## orthorhombic Lu2Ba2O5 [No. 46], N_O (site 1 of 3), 1-in-20 replacement
DD-r2SCANH results
calculated widest DOS gap near the Fermi level EF: 3.445 eV
calculated HOMO-LUMO gap: 3.445 eV
total spin moment ms of the cell: 1 μ_B
largest single-site spin moment (m_max): 0.772 μ_B